Calculated properties

HSE06 run on Cu2ScTe3 [No. 12] finished: computed band gap with SOC = 0.00 eV
r2SCAN run on Fe2IrGa [No. 216] finished: magnetic moment = 1.45 μB per atom
r2SCAN+rVV10 shifted to the HSE06 gap run on Ba5SiBi2 [No. 62] finished: computed absorption onset relative to the band gap = 0.07 eV, direct absorption onset at α = 10 μm⁻¹ = 1.27 eV, 589 nm absorption coefficient due to k-conserving transitions = 42 per μm, ideal solar cell efficiency η (thickness L = 0.5 μm, direct absorption) = 26.9 %
r2SCAN run on MgRh2Zn6 [C2/m] finished: shortest Zn–Zn distance = 2.58 angstrom, nearest-neighbour bond length d(Rh–Zn) = 2.62 angstrom, nearest-neighbour bond length d(Mg–Rh) = 2.65 angstrom
r2SCAN+rVV10 run on C18H20N4O4 [P1] finished: nearest-neighbour bond length d(H–N) = 1.02 angstrom, nearest-neighbour bond length d(C–H) = 1.08 angstrom, nearest-neighbour bond length d(C–O) = 1.24 angstrom, nearest-neighbour bond length d(O–N) = 1.24 angstrom, nearest-neighbour bond length d(C–N) = 1.33 angstrom, shortest C–C distance = 1.37 angstrom
r2SCAN+rVV10 shifted to the HSE06 gap run on Tl2Mg3Cl8 [C2/m] finished: direct absorption onset at α = 1 μm⁻¹ = 5.39 eV, computed absorption onset relative to the band gap = 0.26 eV, direct absorption onset at α = 10 μm⁻¹ = 5.61 eV, 589 nm absorption coefficient due to k-conserving transitions = 0.00 per μm, ideal solar cell efficiency η (thickness L = 0.5 μm, direct absorption) = 0.0 %
r2SCAN run on Y4BSe2S [No. 119] finished: average QTAIM atomic volume of Y = 15.7 Å³, average QTAIM atomic volume of B = 27.3 Å³, average QTAIM atomic volume of Se = 30.5 Å³, average QTAIM atomic volume of S = 27.6 Å³
r2SCAN+rVV10 run on In3Bi [No. 123] finished: Drude plasma frequency = 7.89 eV, √⟨v_F²⟩ = 11.3 ×10⁵ m/s, ρ_0 × λ = 9.51 ×10⁻¹⁶ Ω m², minimum unscreened plasma frequency = 7.84 eV, largest principal plasma frequency = 8.01 eV, ρ_0λ along the best axis = 9.36 ×10⁻¹⁶ Ω m²